Task: estimate the PBEsol result for the band of the Si-O stretch of OH bonded to Hf and Si (one mode per cell) at the reacting site before the step O-HfBr3* + H → O-HfBr2* + HBr (earlier: HfBr4 binds at O-H and loses Br as HBr) on hydroxylated (101) face of α-cristobalite SiO2 with 4.9 OH nm⁻² present as single silanols (1.6 nm² cell).
Answer: ⟨d⟩ of the stretching bonds 1.687 Å